Simulation summary

PET-OMAD-S (machine-learned potential) run on As₄Ca₂In₂Sr [#2], chemically ordered, P-1 finished: volume per atom = 28 Å^3/atom
HISS run on FeLaSi₂ [#63] finished: theoretical bandgap = 0.0 eV
r²SCAN run on Ag₃IrPt₄ [#156] (remark: doubtful) finished: largest atomic spin magnetic moment = 0.619 μ_B
SG4 run on As₃Cd₃Pb₂Sb₃Sn [#8] finished: formation energy per atom = 0.1 eV per atom
MACE-MPA-0+D3(BJ) (machine-learned potential) run on CaLu₂O₄ [#227] finished: longitudinal acoustic velocity (polycrystalline average) = 5.047 km/s, shear sound speed (polycrystalline) = 2.588 km/s, Θ_D (elastic) = 352.0 K
vdW-DF-C09 run on FeGaPt₂ [#139] finished: magnetic moment = 0.8 μB per atom
MACE-MPA-0 (machine-learned potential) run on AlCuNi₂ [#10] finished: lowest Γ-point phonon frequency excluding acoustic modes (imaginary reported as negative) = 79.44 1/cm
r²SCAN run on ordered Hg₀.₂₅Zn₀.₇₅S [#156], under biaxial strain of +2% in the (0001) plane finished: theoretical minimum direct band gap = 1.302 eV
PET-OMat-S (machine-learned potential) run on ordered Sc₀.₂₅In₀.₂₅Al₀.₅N [#156], under uniaxial strain of -1% in the [0001] direction finished: energy relative to the unstrained structure = 0.919 meV atom⁻¹, axial stress under uniaxial loading (tensile positive) = -2.155 GPa
PBEsol run on In5GaP3Sb3 [P3m1] finished: elastic stiffness coefficient c44 = 22.13 GPa, Poisson's ratio (Voigt–Reuss–Hill average) = 0.297, empirically estimated Vickers hardness = 3.773 GPa, longitudinal acoustic velocity (polycrystalline average) = 4.047 km/s, shear sound speed (polycrystalline) = 2.174 km/s, Θ_D (elastic) = 235.7 K
MACE-MPA-0 (machine-learned potential) run on Al₇Ni₃Pt₂Rh₂ [#123] finished: volume per atom = 13 Å^3/atom
PBEsol run on In₂Ni₅Sc [#139] finished: electronic density of states near the Fermi level (within about 0.2 eV) = 0.637 states/eV per atom
r²SCAN run on Cu₃Ga₃S₅Se [#157] finished: volume per atom = 17 Å^3/atom
HSE06 run on ordered In₁.₅Ga₀.₅Ge₂O₇ [#166] finished: crystal density = 6.861 g/cm3, average distance from each atom to its closest neighbor = 1.915 Å, unit-cell parameter a = 6.846 Å, lattice parameter c = 16.61 Å, ⟨d⟩ from the Ga site to its 2 NNs = 1.909 Å
r²SCAN run on Hf5Co [Cmmm], on the lattice of Nb5Co finished: electronic density of states near the Fermi level (within about 0.2 eV) = 0.859 states/eV per atom
PBEsol run on B2 rhodium aluminide, under biaxial strain of -2% in the (110) plane finished: volume per atom = 13 Å^3/atom